Computed values

Within HSE06 on r2SCAN+rVV10 geometries, a freestanding (112)-oriented tetragonal ZrO2 (P42/nmc) thin film with a thickness of 8 cation layers (hkl in the 3.6 × 3.6 × 5.2 Å cell setting, NH-for-O substitution at 3 per 37 Å² on each face) (remark: not checked against measurements; the bare film is only metastable; sensitive to the arrangement of H) is found to have an ionisation potential shift relative to the clean slab (measured from the bulk valence band maximum, averaged over the two faces) of -1.61 eV. Within rev-vdW-DF2, the dissociation of SiH3CH3* into CH3* and SiH3* on the Si-terminated CoSi2(111) slab precovered by CH2CHCH2 at 6.3 per nm² (in-plane cell area 1.12 nm²) (remark: this method missed its lab check on clean surfaces' barriers; the surface itself rearranges; the layer rearranges into a higher form than its reference, and a lower one may exist; the barrier may be too high, as the path starts above the reactants' lowest state; a structure isn't fully relaxed; the search may have missed a lower arrangement of the layer; the barrier may be too low, as DFT didn't follow the whole path) is found to have a reverse activation energy relative to the separately adsorbed products of 2.34 eV.